Simulation summary

At the r²SCAN level, ordered Hf0.5Ti0.5Tl2Al3 in #121 shows a density of states within about 0.4 eV of the Fermi level of 0.417 states/eV per atom.

At the r²SCAN level, Bi3NiCo2La9 in #164 (remark: doubtful: the cells may differ in a second way, such as a distortion that only some of them made, so their differences needn't come from the stated change) shows a density of states within about 0.4 eV of the Fermi level of 0.927 states/eV per atom.

At the PBEsol level, Ga4ZnLiCo6 in #139 (+0.5% biaxial strain in the (100) plane) shows a density of states within about 0.4 eV of the Fermi level of 0.907 states/eV per atom, an energy relative to the unstrained cell of 0.635 meV/atom and a mean in-plane stress, positive in tension of 1.725 GPa.

According to PBEsol+D3(BJ), Ag7Au2Sn3 in P3m1 has a density of states within about 0.4 eV of the Fermi level of 0.311 states/eV per atom.

According to optB88-vdW, ordered Hf0.25Zr0.75S0.25Te1.75 in #156 (-0.8% biaxial strain in the (0001) plane) has a density of states within about 0.4 eV of the Fermi level of 0.317 states/eV per atom.

According to vdW-DF2, NiCu3Nb2 in #194 (on the lattice of Nb2Cu3Al) has a density of states within about 0.4 eV of the Fermi level of 1.082 states/eV per atom.

At the rev-vdW-DF2 level, MoPt4S6Se4 in P3m1 shows a density of states within about 0.4 eV of the Fermi level of 0.292 states/eV per atom.

At the HSE06 level, Sn9Si2C in #156 shows a density of states within about 0.4 eV of the Fermi level of 0.139 states/eV per atom.

At the PBEsol level, Ti3Co2Ni in C2/c (-2.25% uniaxial strain along [001], other dimensions held) shows a density of states within about 0.4 eV of the Fermi level of 0.715 states/eV per atom, an energy relative to the unstrained cell of 7.127 meV/atom and a uniaxial stress, positive in tension of -7.277 GPa.

According to PBEsol, Co2RhSc3 in #139 (I4/mmm order with 67% unlike pairs) has a density of states within about 0.4 eV of the Fermi level of 0.481 states/eV per atom, a spin polarisation near the Fermi level of 5.29 %, a largest spin moment on one atom of 0.339 μB and an energy relative to the P4/mmm order of 6.114 meV/atom.

At the HISS level, Zr2TiCo3Cu6 in Fmmm shows a density of states within about 0.4 eV of the Fermi level of 0.258 states/eV per atom.

At the LDA level, Y6As5S in C2/m (+1% biaxial strain in the (001) plane) shows a density of states within about 0.4 eV of the Fermi level of 0.176 states/eV per atom.

According to PBEsol, Mg3Au2Hg2Sb4 in P-3m1 (remark: doubtful: the average over energy may be far from the value at the Fermi level itself, and can even change the other way) has a density of states within about 0.4 eV of the Fermi level of 0.360 states/eV per atom.

According to HSE03, Sn4Fe in #124 has a density of states within about 0.4 eV of the Fermi level of 0.257 states/eV per atom, a shear modulus (Hill average) of 50.52 GPa, a Young's modulus (Hill average) of 121.1 GPa, an elastic constant C11 of 183.2 GPa, an elastic constant C12 of 9.24 GPa and an elastic constant C13 of 18.89 GPa.

At the WC level, RhPd3La4 in #2 shows a density of states within about 0.4 eV of the Fermi level of 0.717 states/eV per atom.

At the PBEsol level, Zn3CrSe4 in #215 (spins alternating (110) planes) shows a density of states within about 0.4 eV of the Fermi level of 0.550 states/eV per atom, a largest spin moment on one atom of 3.126 μB and an energy relative to the ferromagnetic start of 49.43 meV per Cr atom.